Calculated properties

O interstitial in 3:1:2 (In:Ga:Zn) amorphous In-Ga-Zn oxide, at a site where it rests at charge 0 as a peroxide ion, with O bonded to Zn at 2.02 Å, and O bonded to Zn at 1.93 Å, Ga at 1.98 Å, In at 2.39 Å; r2SCAN (remark: a learned potential made the glass; not checked against measurements, and a related check on crystals missed; the RPA puts such levels lower in energy; one site in one model); transition level below conduction band (0/-2) 0.66 eV
F on O's site in amorphous In-Zn oxide (In:Zn = 1:5), at an O site originally bonded to Zn at 1.94 Å, Zn at 1.94 Å, Zn at 2.03 Å, Zn at 2.14 Å; HSE06 (remark: a learned potential made the glass; not checked against measurements; one site in one model); transition level below conduction band (+1/-1) -0.79 eV
low-density amorphous InGaZnO4 (mass density 5.53 g/cm³) containing an H_i defect, simulation cell of 168 atoms, sample ID 3; DD-PBE0 (remark: a learned potential made the glass; not checked against measurements); transition level below conduction band (+1/-1, between each charge's most stable site, counting only the hydride at -1) -0.36 eV; transition level below conduction band (+1/-1, between each charge's most stable site) -0.09 eV
substitutional nitrogen impurity (N_O) in amorphous In-Ga-Zn-O of composition In:Ga:Zn = 1:1:2, at an O position whose bonds measured 1.97 and 2.07 Å to Zn and 2.13 and 2.29 Å to In before the defect was created; r2SCAN (remark: a learned potential made the glass; not checked against measurements, and a related check on crystals missed; a single hole may be bound too weakly; one site in one model); transition level below conduction band (+1/0) 1.24 eV; transition level below conduction band (0/-1) 0.62 eV; transition level above valence band (+1/0) 0.08 eV; transition level above valence band (0/-1) 0.70 eV
F dopant at the O site of amorphous Ga-Zn-O with cation ratio Ga:Zn = 2:1, on a threefold-coordinated O site with Ga (1.80, 1.84 Å) and Zn (2.13 Å) neighbors in the pristine host; HSE06 (remark: a learned potential made the glass; not checked against measurements; one site in one model; the ion has left its site, so it's more like an interstitial near a neutral vacancy); transition level below conduction band (+1/-1) -0.14 eV
substitutional fluorine impurity (F_O) in amorphous In-Ga-Zn-O of composition In:Ga:Zn = 2:1:2, O site with bonds of 1.88 Å to Zn, 2.07 Å to Ga, and 2.16 and 2.34 Å to In before substitution; DD-PBE0 (remark: a learned potential made the glass; not checked against measurements; one site in one model); transition level below conduction band (+1/-1) -0.22 eV
O-site N dopant in a-Ga2O3, at an O site with original Ga–O bond lengths of 1.86, 1.90 and 1.92 Å; HSE06 (remark: a learned potential made the glass; not checked against measurements, and a related check on crystals missed; a single hole may be bound too weakly; one site in one model); transition level below conduction band (+1/0) 1.31 eV; transition level below conduction band (0/-1) 1.55 eV; transition level above valence band (+1/0) 1.96 eV; transition level above valence band (0/-1) 1.72 eV
O interstitial in 1:4:1 (In:Ga:Zn) amorphous In-Ga-Zn oxide, at a site where it rests at charge 0 as a peroxide ion, with O bonded to Ga at 1.89 Å, In at 2.11 Å, and O bonded to Ga at 1.94 Å, Zn at 2.10 Å; HISS (remark: a learned potential made the glass; not checked against measurements, and a related check on crystals missed; one site in one model); transition level below conduction band (0/-2) 1.71 eV; transition level above valence band (0/-2) 2.23 eV
O-vacancy defect in an a-Ga-Zn-O film composition of Ga:Zn = 1:5 (atomic), mean of the samples; r2SCAN (remark: a learned potential made the glass; not checked against measurements; the RPA puts such levels lower in energy); transition level below conduction band (+2/0, between each charge's most stable site) -0.18 eV
N on O's site in amorphous In-Zn oxide (In:Zn = 1:1), at an O site originally bonded to Zn at 1.87 Å, Zn at 1.95 Å, In at 2.03 Å; r2SCAN (remark: a learned potential made the glass; not checked against measurements, and a related check on crystals missed; a single hole may be bound too weakly; one site in one model); transition level below conduction band (+1/0) 0.60 eV; transition level below conduction band (0/-1) -0.03 eV; transition level above valence band (+1/0) 0.39 eV; transition level above valence band (0/-1) 1.02 eV
interstitial O2 molecule in amorphous In-Ga-Zn oxide (In:Ga:Zn = 5:1:3), at a site beside a void where it rests at charge 0 as a triplet O2 molecule, with O bonded to Zn at 2.47 Å, In at 2.64 Å, and O bonded to Zn at 2.40 Å; HISS (remark: a learned potential made the glass; not checked against measurements, and a related check on crystals missed; one site in one model); transition level below conduction band (0/-2) 1.17 eV
N on O's site in amorphous In-Ga-Zn oxide (In:Ga:Zn = 2:3:1), at an O site originally bonded to Ga at 1.94 Å, Ga at 2.06 Å, In at 2.23 Å, In at 2.37 Å; r2SCAN (remark: a learned potential made the glass; not checked against measurements, and a related check on crystals missed; a single hole may be bound too weakly; one site in one model); transition level below conduction band (+1/0) 0.17 eV; transition level below conduction band (0/-1) 1.05 eV; transition level above valence band (+1/0) 1.23 eV; transition level above valence band (0/-1) 0.34 eV